Simulation summary

- ScIrPdGa (space group I-4m2): r2SCAN NN Ir–Ga separation 2.73 Å, NN Sc–Ir separation 2.73 Å, NN Sc–Pd separation 2.73 Å
- Fr4HgP2 (space group R-3m): r2SCAN+rVV10 NN Hg–P separation 2.39 Å, NN Fr–P separation 3.53 Å